First-principles data

Q: What does r2SCAN+D3(BJ) give for tantalum selenide (TaSe₂) in Cmce?
A: The density of states within about 0.4 eV of the Fermi level is 0.635 states/eV per atom.